DFT results

Crystal & Space group & Theory & Heat of formation [eV per atom] \\
\hline
TaNb$_2$Pd$_6$Al$_3$ & Cmmm, no. 65 & PBEsol & -0.63 \\